Q: What does r²SCAN+rVV10 give for Nb2ScRb3O8 (P-3m1)?
A: The net magnetic moment is 0.00 μB/atom.

Task: estimate the r²SCAN+U result for Fe5CoO8 (Pmna).
Answer: net magnetic moment 0.50 μB/atom

Task: estimate the r2SCAN meta-GGA result for Ti2Fe2La3O12 (R3).
Answer: net magnetic moment 0.00 μB/atom

Task: estimate the DFT (PBE) result for Fe7LaBa (R-3m).
Answer: net magnetic moment 1.77 μB/atom